Simulation summary

formula; space group; method; result
Ba3FeF9; Pnma; r2SCAN+U shifted to the HSE06 gap; "refractive index n (λ → ∞) 1.54; optical dielectric constant 2.36; n(589 nm) 1.55; birefringence in the long-wavelength limit 0.013; optical anisotropy Δn (589 nm) 0.014; reciprocal dispersive power 71"
Cs3BaCd2Cl9; P-3m1; r2SCAN+rVV10; "ab-plane hole mass 1.1 m₀; hole effective mass along [001] 1.2 m₀"